{"compound": "Mo(110), with half a layer of O in threefold hollows (2×1)", "system": "reacted BuPO3H2 (split into C4H10O3P (on Mo) and H (on O)), coverage 0.55 per nm²", "method": "r²SCAN on r²SCAN+rVV10 geometries", "remark": "other products may be lower", "work function with the adsorbate [eV]": 4.57}
{"compound": "bare θ-TaN(0001), ending in Ta", "system": "reacted MeOH (split into CH3O (on Ta) and H (on Ta)), coverage 1.12 per nm²", "method": "r²SCAN on r²SCAN+rVV10 geometries", "remark": "the surface is metastable, as it has a lower form; other products may be lower", "work function with the adsorbate [eV]": 4.36}
{"compound": "bare Cu(111)", "system": "adsorbed product of the step AlMe2(OiPr) → AlMe(OiPr)* + Me*, coverage 1.14 per nm²", "method": "r²SCAN on r²SCAN+rVV10 geometries", "remark": "the product may have lower forms", "work function with the adsorbate [eV]": 3.91}
{"compound": "clean CoSi2(111) surface with Si–Co–Si trilayer termination", "system": "intact adsorbed Co2(CO)8, at a coverage of 0.91/nm²", "method": "r²SCAN on r²SCAN+rVV10 geometries", "remark": "at best metastable, as a reacted form is lower", "work function with the adsorbate [eV]": 4.86}
{"compound": "pristine Ru(0001)", "system": "adsorbed product of the step SiCl4 → SiCl3* + Cl*, at a coverage of 0.99/nm²", "method": "r²SCAN on r²SCAN+rVV10 geometries", "remark": "the product may have lower forms", "work function with the adsorbate [eV]": 5.03}
{"compound": "pristine Pd(111)", "system": "adsorbed product of the step AlMe3 → AlMe2* + Me*, at a coverage of 0.95/nm²", "method": "r²SCAN on r²SCAN+rVV10 geometries", "remark": "the product may have lower forms", "work function with the adsorbate [eV]": 4.66}
{"compound": "bare Ir(111)", "system": "intact adsorbed Si2Cl6, coverage 0.98 per nm²", "method": "r²SCAN on r²SCAN+rVV10 geometries", "remark": "at best metastable, as a reacted form is lower", "work function with the adsorbate [eV]": 5.10}